DFT results

Crystal  Symmetry  Method  Remark  Energy of mixing from Al3Se4 and Al3Te4 in the R-3m structure [meV/atom]
ordered Al3Te3.5Se0.5  Pm  PET-OMat-S (machine-learned potential)  doubtful: it includes the strain energy of another functional's geometry  12.28